Ca3MgO (310) in Pm-3m, cubic was studied in r2SCAN meta-GGA, where its surface energy σ equals 0.7 J m⁻².

Zr4CuO2 in Cmcm, orthorhombic was studied in DFT (PBEsol), where its net spin moment equals 0.0 Bohr magnetons per atom.

CoTi2Se4 in C2/m, monoclinic was studied in r²SCAN+DMFT at 600 K with no U on the anions and a fixed double counting, paramagnetic, from the conductivity under 0.5 eV, where its DMFT plasma frequency from the optical conductivity below 0.5 eV equals 2.53 eV.

Within r2SCAN meta-GGA, ScNbO4 in C2/m, monoclinic is found to have a rigidity modulus of 54 GPa and a Young modulus of 147 GPa.

Within r²SCAN with independent particles and HSE06's gap, at long wavelengths, orthorhombic Sc2Mo3O12 is found to have a long-wavelength birefringence in the independent-particle approximation of 0.010 and an independent-particle refractive index in the long-wavelength limit of 1.86.

Within perturbation theory (r²SCAN), Sr3InP3 in Pnma, orthorhombic is found to have a clamped-ion permittivity ε∞ used for AMSET transport calculations of 7.9.

Within r²SCAN+rVV10, Sc3SiTe2 in Immm, orthorhombic is found to have a net spin moment of 0.0 Bohr magnetons per atom.

Ca2MgBi2 in Cmc21 was studied in r2SCAN meta-GGA, where its incompressibility equals 32 GPa.

Within Eliashberg theory (on r²SCAN's linear response, with PBEsol's spin-orbit correction), Ta4Nb4W in I4/mmm is found to have a γ (r2SCAN, with SOC correction if any) of 44.54 mJ/(mol K²), an anisotropic Eliashberg Tc (r2SCAN, with any spin-orbit correction) of 7.7 K, an electron-phonon coupling constant λ of 0.91, a superconducting Tc within the isotropic approximation to Eliashberg theory of 7.6 K, a relative spread of the superconducting gap over the Fermi surface (r2SCAN, with any SOC correction) of 28 % and a r2SCAN London penetration depth λL in the clean limit, including any SOC correction of 44 nm.

ZrMoN in P4/nmm was studied in r2SCAN meta-GGA, where its phonon-limited resistivity at 300 K along the most conductive direction (r2SCAN, with any spin-orbit correction) equals 18.36 μΩ·cm.

Within r²SCAN+rVV10, Rb5TbO4 in Pmmn is found to have a mean atomic volume of 25 Å³/atom.

Ga2S5 in C2/c, monoclinic was studied in a calculation of effective masses (r²SCAN on HSE06+D3's structure, without spin-orbit coupling), where its electron DOS mass equals 0.95 m_0, its valence-band DOS effective mass equals 2.20 m_0, its mean hole effective mass mh* equals 1.29 m_0, its smallest splitting between the lowest and next conduction bands near the conduction band minimum equals 0.00 eV, its smallest principal value of the conduction-band effective mass tensor equals 0.22 m_0 and its electron effective mass in the heaviest direction equals 16.56 m_0.

Within Boltzmann equation in r²SCAN+U, orthorhombic ErMnO3 (remark: without scattering by spins) is found to have a lattice thermal conductivity anisotropy κ_max/κ_min at 300 K (r2SCAN+U) of 1.22, a lattice thermal conductivity along the least conductive direction at 300 K (r2SCAN+U) of 4.54 W/(m·K) and an average lattice thermal conductivity at 300 K from the Boltzmann transport equation with r2SCAN+U of 5.06 W/(m·K).

Within r2SCAN meta-GGA, ZrGa4C4 in P-3m1, trigonal is found to have a rigidity modulus of 117 GPa and a Young modulus of 284 GPa.

Fe3InGe2 (30-31) in P6/mmm, hexagonal was studied in r2SCAN meta-GGA, where its work function equals 4.4 eV.

Within r2SCAN meta-GGA, CuPdO2 in Pmmm is found to have a D_calc of 7.19 g/cm3, a cohesive energy Ec of 4.08 eV atom⁻¹ and a N(EF) of 0.281 per eV per atom.